Simulation summary

## pristine Pt(111), bis(acetylacetonato)dioxomolybdenum adsorbed, 1.67 nm² cell
r2SCAN+rVV10 results
closest C···Pt contact, C of the molecule to Pt of the surface: 2.10 angstrom
closest O···Pt contact, O of the molecule to Pt of the surface: 2.09 angstrom
relative lengthening of the molecule's most elongated C-O bond upon adsorption: 10 %
sum of the Bader net atomic charges over the adsorbed molecule: -0.30 e